Simulation summary

* sixfold-coordinated site on ScF3(100), top Sc atom (originally bonded to 6 F) carrying 2 Me2amd (the surface has 2 F fewer; Me2amd = N,N'-dimethylacetamidinate), 1.62 nm² cell: r2SCAN+rVV10 (remark: a state may be metastable) Bader charge of the Sc atom 2.20 e, total Bader charge of the ligands -1.19 e, outward displacement of the Sc atom -0.21 Å, length of the Sc atom's shortest bond to the surface 2.01 Å, number of the Sc atom's remaining bonds to the surface 4